Simulation summary

scalar-relativistic LDA predicts that an isolated pair of neutral Se and In atoms (lowest electronic state found, head-on collision, by centre-of-mass energy) (remark: not checked against measurements) has a closest-approach distance at 1 eV of 1.808 Å, a closest-approach distance at 3 eV of 1.741 Å, a closest-approach distance at 10 eV of 1.595 Å, a closest-approach distance at 30 eV of 1.390 Å, a closest-approach distance at 100 eV of 1.129 Å and a closest-approach distance at 300 eV of 0.900 Å.